Computed values

Compound & Space group & System & Theory & Remark & Substitution energy [eV] \\
\hline
tetragonal Ca$_2$Pd$_3$Al$_4$Ge & P$\bar{4}$m2, no. 115 & calcium-site yttrium (YCa), substituted fraction x = 1/8 & PBEsol & - & -0.55 \\
trigonal zinc sulphide (ZnS) & P3m1, no. 156 & zinc-site iron (FeZn) (site 1 of 8), substituted fraction x = 1/24 & HSE06 & doubtful: it includes the strain energy of another functional's geometry & 0.33 \\
monoclinic MgYCu & C2/m, no. 12 & magnesium-site tin (SnMg), substituted fraction x = 1/12 & PBEsol & - & -1.15 \\
cubic Ba$_3$Ta$_4$O$_{12}$ & Im$\bar{3}$m, no. 229 & tantalum-site niobium (NbTa), substituted fraction x = 1/8 & r2SCAN+SOC & doubtful: it includes the strain energy of another functional's geometry & 0.34 \\
MgY3O & R-3m & Pb substituting for Mg, 1 in 7 & LDA & doubtful: it includes the strain energy of another functional's geometry & -1.80 \\
orthorhombic SrCu$_2$O$_3$ & Cmmm, no. 65 & copper-site scandium (ScCu), substituted fraction x = 1/12 & r2SCAN & - & -5.73 \\
hexagonal Mg$_4$LaCu & P$\bar{6}$2m, no. 189 & magnesium-site calcium (CaMg) (next to 2 Cu, 2 La and 8 Mg), substituted fraction x = 1/24 & MACE-MPA-0 (machine-learned potential) & - & 0.49 \\
AgIn6Au5Sn3 & P1 & Ga substituting for In (site 1 of 6), 1 in 12 & HSE06 & - & 0.22 \\
GeP & - & Si substituting for P in a sheet, 1 in 24 & N12 & doubtful: it includes the strain energy of another functional's geometry & 1.59 \\
trigonal Ga$_6$SbAs$_5$ & P31m, no. 157 & gallium-site cadmium (CdGa) (site 2 of 3), substituted fraction x = 1/18 & LDA & doubtful: it includes the strain energy of another functional's geometry & 0.80 \\
ZrRhZnIn & F-43m & W substituting for Zr, 1 in 8 & r2SCAN & - & 2.44 \\
trigonal B$_3$P$_2$Sb & P3m1, no. 156 & phosphorus-site sulfur (SP) (site 4 of 4), substituted fraction x = 1/16 & LDA & doubtful: it includes the strain energy of another functional's geometry & 1.32 \\
monoclinic Ta$_4$MoS$_3$Se$_7$ & Cm, no. 8 & sulfur-site nitrogen (NS) (site 1 of 3), substituted fraction x = 1/9 & SevenNet-l3i5 (machine-learned potential) & doubtful: it includes the strain energy of another functional's geometry & 1.35 \\
tetragonal BaCrS$_2$ & P4/nmm, no. 129 & barium-site yttrium (YBa), substituted fraction x = 1/8 & mBEEF & doubtful: it includes the strain energy of another functional's geometry & 1.03 \\
Cu3Au-type CrPt$_3$ & - & chromium-site rhodium (RhCr), substituted fraction x = 1/8 & r2SCAN & doubtful & 1.47 \\
orthorhombic ZrCuGe & Pnma, no. 62 & zirconium-site hafnium (HfZr), substituted fraction x = 1/8 & r2SCAN & - & 0.33 \\
D022 niobium trialuminide & - & aluminum-site zirconium (ZrAl) (site 1 of 2), substituted fraction x = 1/27 & MS-B86bl & doubtful: it includes the strain energy of another functional's geometry & 0.86 \\
tetragonal Ca$_4$MgAg$_5$ & P4/mmm, no. 123 & magnesium-site tin (SnMg), substituted fraction x = 1/4 & rVV10 & doubtful: it includes the strain energy of another functional's geometry & 0.21 \\
tetragonal germania & - & germanium-site niobium (NbGe), substituted fraction x = 1/16 & LDA & doubtful: it includes the strain energy of another functional's geometry & -1.39 \\
monoclinic Cu$_2$In$_2$S$_3$Te & C2, no. 5 & copper-site cadmium (CdCu), substituted fraction x = 1/8 & PBEsol & - & 0.33 \\
β1-Cu$_3$Al & - & aluminum-site scandium (ScAl), substituted fraction x = 1/8 & r2SCAN & - & 0.52 \\
tetragonal MgInAlSe$_4$ & I$\bar{4}$, no. 82 & aluminum-site germanium (GeAl), substituted fraction x = 1/8 & r2SCAN+D3(BJ)-ATM & - & 2.84 \\
MgZn2S3 & Cm & Cd substituting for Zn, 1 in 10 & r2SCAN & - & 0.43 \\
monoclinic ordered Cd$_{0.6}$Hg$_{0.4}$Se & Cm, no. 8 & cadmium-site indium (InCd) (site 2 of 2), substituted fraction x = 1/9 & AM05 & doubtful: it includes the strain energy of another functional's geometry & 0.36 \\
trigonal CoAl$_{11}$ & P$\bar{3}$m1, no. 164 & cobalt-site platinum (PtCo), substituted fraction x = 1/4 & r2SCAN & doubtful & -1.34 \\
rhombohedral Ca$_2$Pt$_3$Sn & R$\bar{3}$m, no. 166 & platinum-site aluminum (AlPt), substituted fraction x = 1/12 & PET-OMat-S (machine-learned potential) & - & 0.46 \\
triclinic Na$_2$H$_4$NiSe$_2$O$_{10}$ & P$\bar{1}$, no. 2 & oxygen-site nitrogen (NO) (site 4 of 5), substituted fraction x = 1/20 & HSE06 & - & 4.82 \\
AgGa6Sn & P4/mmm & Mg substituting for Ag, 1 in 4 & vdW-DF-cx & doubtful: it includes the strain energy of another functional's geometry & -0.48 \\
SnGe5 & Pmm2 & Sb substituting for Ge (site 4 of 7), 1 in 20 & PBEsol & - & 0.64 \\
hexagonal Cu$_3$Sn & P6$_3$/mmc, no. 194 & copper-site tantalum (TaCu), substituted fraction x = 1/18 & PET-MAD-S 1.6 (machine-learned potential) & - & 1.01 \\
rhombohedral MgPb$_2$Sn$_2$S$_5$ & R3m, no. 160 & sulfur-site arsenic (AsS) (site 3 of 5), substituted fraction x = 1/15 & HSE06 & doubtful: it includes the strain energy of another functional's geometry & 1.68 \\
trigonal Yb$_2$CN$_2$O$_2$ & P$\bar{3}$m1, no. 164 & nitrogen-site selenium (SeN), substituted fraction x = 1/8 & PET-OMat-S (machine-learned potential) & - & 3.88 \\